Computed values

[HSE06] Rb2ZrCl4Br2 (space group I4/m), (101) face, 17.9-Å-thick slab: surface energy = 0.05 J/m2
[PBEsol] Ta2SnSe4 (space group Imm2), (100) face, 5.1-Å-thick slab: surface energy = 0.89 J/m2
[HISS] TaTe2Br2 (space group C2/m), (110) face, 11.1-Å-thick slab (remark: doubtful: it includes the strain energy of another functional's geometry): surface energy = -0.05 J/m2
[PBEsol] W2B3 (space group Imm2), (100) face, 12.1-Å-thick slab: surface energy = 3.71 J/m2
[PBEsol] Mn2CoSb (space group F-43m), (110) face, 4.2-Å-thick slab: surface energy = 1.57 J/m2
[r2SCAN+D3(BJ)+SOC] MgYCu2 (space group Fm-3m), (110) face, 7.0-Å-thick slab: surface energy = 1.42 J/m2
[r²SCAN] TiSbTe (space group Immm), (100) face, 11.1-Å-thick slab: surface energy = 0.99 J/m2
[PET-OMat-S (machine-learned potential)] NiTi (space group P21/m), (001) surface, 4.6 Å film: surface energy = 1.65 J/m2
[PBEsol] ScAgTe2O8 (space group Cmmm), (010) face, 10.7-Å-thick slab: surface energy = 0.27 J/m2
[MEAM (force field)] NiCu3 (space group P4/mmm), (110) face, 5.3-Å-thick slab: surface energy = 1.47 J/m2
[HSE06] BaRhAg2In4 (space group R-3m), (11-20) surface, 6.9 Å film (remark: doubtful: it includes the strain energy of another functional's geometry): surface energy = 0.67 J/m2
[PBEsol] CuPt-ordered InP0.5As0.5, (11-20) face, 8.5-Å-thick slab: surface energy = 0.60 J/m2
[SevenNet-l3i5 (machine-learned potential)] LaRh2P2 (space group P4/nmm), (100) face, 12.5-Å-thick slab: surface energy = 0.95 J/m2
[PBEsol] Ni5In (space group Cmmm), (100) face, 7.3-Å-thick slab: surface energy = 2.13 J/m2
[r²SCAN] LaPd2SbP (space group P4/nmm), (100) face, 6.7-Å-thick slab: surface energy = 0.97 J/m2
[BEEF-vdW] TiPtSi2 (space group Pmn2_1), (010) face, 5.6-Å-thick slab (remark: doubtful: it includes the strain energy of another functional's geometry): surface energy = 1.52 J/m2